compound  case  theory  remark  result
fourth transition state in the aqueous cleavage of the Si-O bond of Si(OH)3-OAs(OH)2 (a cluster model of arsenic-doped oxide) by HF with HCl  3 further explicit waters, etchant at 1 mol/L, its parts already together, associative path; at this point: Si-O breaks  B3LYP-D4/C-PCM  -  internuclear distance of the scissile Si–O bond to the leaving group 2.356 angstrom; magnitude of the imaginary vibrational frequency 88 cm-1
surface reaction CCHCH2CHCCH2CH2CO(ads) + O(ads) → CCHCH2CHCCHCH2CO(ads) + OH(ads) on Pt(111)  -  rev-vdW-DF2  not checked against measurements  reaction energy E_rxn, non-interacting separate adsorbates 0.04 eV